crystal  space group  system  method  remark  ionization potential (IP) [eV]
MnCs2Br6  Fm-3m  (110) slab, 11.2 Å film  HISS  -  7.48
K2PtCl6-type potassium hexachlorotitanate  -  (111) slab, 16.9 Å film  r2SCAN  -  7.08
ordered GaTe0.375Se0.625  Cm  two-dimensional (2D) nanosheet, 1 layer  HISS  doubtful  6.30
ordered Mg0.5Hg0.5S  R-3m  (11-20) slab, 5.9 Å film  TASK  -  5.67